Calculated properties

| crystal | symmetry | functional | transverse speed of sound in a polycrystal [km/s] | elastic Debye temperature [K] |
|---|---|---|---|---|
| ScNb2Mn3 | P4/mmm | PBEsol | 3.007 | 413.3 |
| rhombohedral Ir₃CoSb₄Te₄ | R3 | SevenNet-0 (machine-learned potential) | 1.813 | 216.0 |
| MgLaAgSiGe | C2221 | SevenNet-0 (machine-learned potential) | 2.115 | 256.0 |
| tetragonal Au₂Pt₄Cd₃Mg₃ | I4/mmm | PET-OMat-S (machine-learned potential) | 1.769 | 228.3 |